Computed values

compound	symmetry	case	method	remark	relaxation volume for q = -3, E<sub>F</sub> at the VBM [Å3]	relaxation volume for q = -3, E<sub>F</sub> at the CBM [Å3]
cubic yttrium oxide	Ia-3	(V<sub>Y</sub>–Sc<sub>Y</sub>) defect complex, lowest-energy state along the hop path	HSE06 hybrid DFT	a rival form or path lies close; not checked against measurements	6.5	-7.5